tetragonal C14H4N2O8Zn2 (space group P4_2/mnm, #136) | r2SCAN+rVV10 | ab-plane effective electron mass 28 mₑ
triclinic GaPSeS3 (space group P1, #1) | r2SCAN meta-GGA | bandgap pressure coefficient α_P -131 meV/GPa | theoretical dE_g/d ln V 3.11 eV | theoretical volume deformation potential of the minimum direct band gap 0.65 eV | bulk modulus 23.8 GPa
monoclinic K2NpSnBr8 (potassium neptunium tin bromide) (space group P2/m, #10) | r2SCAN+U | net magnetization 0.075 T
Li6MgBr2Cl6 (space group Fm-3m) | r2SCAN meta-GGA | formation enthalpy -1.99 eV/atom